According to PBE+D3(BJ), a neutral tin vacancy (V_Sn) (site 2 of 2) in a sheet of O4PbSn3 (periodic cell with 32 atoms) (remark: doubtful) has an ionization potential of 5.17 eV.
According to r²SCAN, Ta2NbAlCN3 (space group Pmm2) has a mean distance from Ta to its 6 nearest neighbours of 2.185 Å.
At the GGA-PBE level, monoclinic GeNa4O6Si (space group #8) shows a volume of 13.9 Å³ per atom.
According to r2SCAN+rVV10, the (010) facet of orthorhombic CoFe3NiPd (space group #38) (t_film = 5.6 Å) has a theoretical band gap of 0.00 eV.